diffusion of the Ni vacancy in bulk MnP-type NiSi / DFT-r2SCAN (remark: not checked against measurements) / migration barrier: 2.12 eV
Zr adatom on Al-terminated D023 Al3Zr(001), ideal cut, lowest-energy termination / DFT-r2SCAN (remark: this method missed its lab check on pure metals' adatoms; its lowest form is Zr on Al's site plus Al adatom; uses lower magnetic states in which it wasn't relaxed; this ideal face wouldn't be stable in equilibrium) / migration barrier: 2.06 eV / activation energy of diffusion, formation plus migration (stoichiometric crystal at 300 °C): 2.99 eV / saddle-point energy relative to the unreconstructed defect: 0.96 eV
diffusion of the Cu self-interstitial along the (101)[010] symmetric tilt grain boundary in θ-CuAl2 / DFT-PBEsol (remark: not checked against measurements; a lower structure of the clean boundary exists) / migration barrier (along [010]): 0.92 eV / migration barrier (along [-101]): 0.92 eV / migration barrier in the easiest direction minus the bulk's: 0.24 eV / migration barrier in the easiest direction minus the bulk's, plus the segregation energy: -0.55 eV
single Ca adatom on the Ca-terminated (100) surface of C15-Al2Ca, ideal cut, lowest-energy termination / DFT-r2SCAN (remark: this method missed its lab check on pure metals' adatoms; uses lower magnetic states in which it wasn't relaxed; this ideal face wouldn't be stable in equilibrium) / migration barrier (along the slower of two perpendicular surface axes): 0.58 eV / activation energy of diffusion, formation plus migration (along the slower of two perpendicular surface axes, stoichiometric crystal at 300 °C): 1.33 eV / migration barrier (along the faster of two perpendicular surface axes): 0.55 eV / activation energy of diffusion, formation plus migration (along the faster of two perpendicular surface axes, stoichiometric crystal at 300 °C): 1.31 eV
diffusion of the O vacancy along the Σ13 (510)[001] symmetric tilt grain boundary in rock-salt MgO, charge 0 / DFT-HSE06 (remark: not checked against measurements; not relaxed in its magnetic state) / migration barrier (along [001]): 3.30 eV / migration barrier (along [1-50]): 3.76 eV / migration barrier in the easiest direction minus the bulk's: -1.45 eV / migration barrier in the easiest direction minus the bulk's, plus the segregation energy: -2.10 eV
Rh2Si (space group Pnma), Rh on Si's site paired with one Si vacancy / DFT-PBEsol (remark: the same calculation in r2SCAN missed its lab check on diffusion in compounds; a lower path may exist) / migration barrier (along a): 2.72 eV / activation energy of diffusion, formation plus migration (along a, stoichiometric crystal at 300 °C): 5.87 eV / migration barrier counted from the lowest metastable state on its path (along a): 2.63 eV / migration barrier (along b): 2.57 eV / activation energy of diffusion, formation plus migration (along b, stoichiometric crystal at 300 °C): 5.72 eV / migration barrier (along c): 3.01 eV
ZrSi2 (space group Cmcm), Zr-Si divacancy / DFT-r2SCAN (remark: this method missed its lab check on diffusion in compounds; a lower path may exist) / migration barrier (along a): 2.31 eV / activation energy of diffusion, formation plus migration (along a, stoichiometric crystal at 300 °C): 4.73 eV / migration barrier (along c): 2.28 eV / activation energy of diffusion, formation plus migration (along c, stoichiometric crystal at 300 °C): 4.70 eV
trigonal niobium subnitride (space group P-31m), Nb vacancy hopping, self-diffusion / DFT-r2SCAN (remark: not checked against measurements; activation energies built on it missed their lab check) / migration barrier (within the (001) plane): 3.12 eV / upper bound on the migration barrier (in all three dimensions): 3.76 eV